Simulation summary

| Compound | Symmetry | Case | Functional | Remark | Isotropic ²⁹Si hyperfine parameter A_iso [MHz] | Anisotropic HF interaction constant b for ²⁹Si (defined by A∥ = a + 2b) [MHz] |
|---|---|---|---|---|---|---|
| diamond cubic Si | Fd-3m | complex formed by an interstitial C atom and substitutional C, charge -1, spin 1/2, about C2v symmetry, nucleus: Si with 4 Si at 2.35 to 2.36 Å, 9.24 Å from the atom with the most spin, mean of 4 alike | hybrid DFT (HSE06) | rough, as it's sensitive to the k-mesh; the isotropic part lacks core polarization | -4.42 | -0.14 |